## BrI2La (#63), isolated sheet, 2-layer
HSE06+D3 results
cleavage energy: 0.16 J/m²

## rhombohedral BN, neutral H interstitial (H_i), 50-atom host supercell, B-rich regime
LDA results
remark: doubtful: it includes the strain energy of another functional's geometry
defect formation energy: 2.78 eV

## Cu2HgS4Sn (#121)
PBEsol results
lattice constant a: 5.538 Å
lattice constant c: 10.86 Å
measured: a = 5.58 Å (tetragonal)

## NiCo2Se4 (C2/m), (010) surface, 7.1 Å film
PBEsol results
work function: 5.08 eV

## Ta2NiSi2 (C2/m), (001) surface, 8.0 Å film
r2SCAN+rVV10 results
remark: doubtful: it includes the strain energy of another functional's geometry
surface energy: 2.82 J/m²

## AgBr4ClPb2 (#12), (100) surface, 17.8 Å slab
HSE06 results
ionization potential: 7.07 eV

## BiBr6HgRb (#149), (11-20) surface, 14.6 Å slab
LDA results
remark: doubtful: it includes the strain energy of another functional's geometry
surface energy: 0.22 J/m²

## Cu2Ru3TaTi4 (#160), (11-20) surface, 6.5 Å slab
PBEsol results
surface energy: 2.23 J/m²